When orthorhombic Zr2Se (Pnnm, no. 58) is calculated with r2SCAN+rVV10, the net magnetic moment μ is 0.00 μB/atom.
We ran r2SCAN on orthorhombic NiPd5 (Cmmm, no. 65) and found that its net magnetic moment μ is 0.46 μB/atom.
We ran r2SCAN on V17S32 (R3m) and found that its net magnetic moment μ is 0.18 μB/atom.
When cubic NaLi3Mg4Sb4 (P-43m, no. 215) is calculated with r2SCAN+rVV10, the net magnetic moment μ is 0.00 μB/atom.
We ran r2SCAN on Er6Ge2SiS14 (P3) (remark: 4f moments left out) and found that its net magnetic moment μ is 0.00 μB/atom.
We ran HSE06 on monoclinic Ag4Au2In3Ga3O12 (C2/m, no. 12) and found that its net magnetic moment μ is 0.00 μB/atom.
We ran r2SCAN on tetragonal TiVO4 (P4_2/m, no. 84) (remark: the magnetic order is undecided) and found that its net magnetic moment μ is 0.17 μB/atom.
When monoclinic Cd(NH3)F2·H2O (Cm, no. 8) is calculated with r2SCAN+D4, the net magnetic moment μ is 0.00 μB/atom.
When monoclinic RaTiN2 (P2_1/c, no. 14) is calculated with r2SCAN+rVV10, the net magnetic moment μ is 0.00 μB/atom.
When tetragonal Cu2BeSnS4 (I-4, no. 82) is calculated with HSE06, the net magnetic moment μ is 0.00 μB/atom.
We ran HSE06 on Cd2GeSiN4 (Pc) and found that its net magnetic moment μ is 0.00 μB/atom.
We ran r2SCAN on Li2La8Si6O24(O2) (P-3) and found that its net magnetic moment μ is 0.00 μB/atom.